Task: estimate the PBEsol result for In₃WO₃F₃ (R3).
Answer: ΔEf -1.80 eV per atom

Task: estimate the HSE06 result for a neutral Al vacancy defect (site 2 of 2) in Al₄TiGeO₁₀ (Amm2) (simulation box of 48 atoms).
Answer: theoretical width of the largest electronic gap close to EF 2.069 eV, theoretical HOMO-LUMO gap 2.069 eV, total spin magnetic moment of the cell 3 Bohr magnetons and largest single-site spin moment (m_max) 0.763 Bohr magnetons

Task: estimate the r2SCAN result for La on the Y site in yttrium iron silicide YFeSi (P4/nmm) (1-in-8 replacement).
Answer: density of states within about 0.4 eV of the Fermi energy 0.767 states/eV per atom

Q: What does PBEsol give for the (010) surface plane of anticotunnite lithium oxide (4.6 Å slab)?
A: The ionisation energy is 3.83 eV.

Q: What does HSE06 give for a neutral Br vacancy defect (5-fold site) in ordered CsBr₀.₆I₀.₄ (C2/m) (30-atom supercell, referenced to the pure elements) (remark: doubtful: it includes the strain energy of another functional's geometry)?
A: The defect formation enthalpy ΔHf is 4.16 eV.

Task: estimate the r2SCAN+rVV10 result for the (112̄0) surface plane of rubidium manganese vanadium chloride RbMnVCl₆ (P312) (12.6 Å slab).
Answer: theoretical band-gap energy 0.65 eV

Task: estimate the PBEsol result for Mg₂Cd₄S₂TeSe₃ (C2).
Answer: V/N 21.8 Å³/atom

Task: estimate the r2SCAN+rVV10+SOC result for Ag on the Pt site in Sc-Pt-Pd-Cu compound Sc₄Pt₂PdCu (R3̄m) (1-in-8 replacement) (remark: doubtful: it includes the strain energy of another functional's geometry).
Answer: substitution energy 2.18 eV

Q: What does r2SCAN+SOC give for the (100) surface plane of Mg-Zr compound Mg₅Zr₄ (I4/mmm) (9.8 Å slab)?
A: The work function is 3.28 eV.

Task: estimate the r2SCAN result for the iron cobalt silicide Fe₅Co₄Si₃ (Imm2).
Answer: bulk modulus B0 241 GPa

Task: estimate the optB88-vdW result for Pt₃S₂Se₂Te₂ (P3m1).
Answer: density of states within about 0.4 eV of the Fermi energy 0.326 states/eV per atom

Q: What does vdW-DF-C09 give for Pd3AuP8 (R-3)?
A: The density of states within about 0.4 eV of the Fermi energy is 0.351 states/eV per atom.